Computed values

sapphire (Al$_{2}$O$_{3}$), point defect Al$_{i}$, N↑ − N↓ equivalent to 0 μB at q = -1 and 1 μB at q = -2, higher-lying local minimum at q = -1 / HISS (remark: a lower electronic state was found; such barriers missed their lab check, and real ones can be far lower) / classical electron-capture energy barrier from the crossing of the configuration-coordinate curves, initial charge -1: 0.19 eV